Computed values

Crystal	Symmetry	Case	Functional	Result
PtCoGeSi	P2₁, #4	-	PET-OMat-S (machine-learned potential)	lowest optical phonon at the zone centre (negative if imaginary) 68.04 cm⁻¹
GaBS₂	P6̄m2, #187	neutral gallium vacancy defect, 32-atom simulation cell	rev-vdW-DF2	mean outward shift of the defect site's first shell of neighbours 0.135 Å; largest shift of a host atom 1.175 Å